DFT results

Ag$_{4}$Cu$_{5}$Sn$_{2}$Sb (Cm), -3% biaxial strain in the (001) plane
functional: PET-MAD-S 1.6 (machine-learned potential)
remark: doubtful: it relaxed to a cell whose proportions differ from the given one's by over 8%
volume: 16.2 Å³/atom

ordered InP$_{0.4}$As$_{0.6}$ (Cm)
functional: PET-OMat-S (machine-learned potential)
volume: 28.3 Å³/atom

ordered Al$_{0.75}$Sc$_{0.25}$N (P$\bar{4}$3m), -1.6% uniaxial strain along [110]
functional: PET-MAD-S 1.6+D3(BJ) (machine-learned potential)
volume: 11.2 Å³/atom

HfTaN$_{2}$ (P4/mmm)
functional: GGA-PBE
volume: 11.2 Å³/atom

Mo2GeSi3 (Amm2), +1.6% uniaxial strain along [100]
functional: r²SCAN
volume: 14.0 Å³/atom

NbMoN2 (P-6m2)
functional: PET-OMat-S (machine-learned potential)
volume: 10.6 Å³/atom

Hg$_{2}$Zn$_{2}$S$_{3}$Se (P3m1), +2.4% biaxial strain in the (11-20) plane
functional: LDA
volume: 23.0 Å³/atom

LiVO$_{2}$ (R3m)
functional: MACE-MPA-0 (machine-learned potential)
remark: doubtful: it relaxed to a cell whose proportions differ from the given one's by over 8%
volume: 9.9 Å³/atom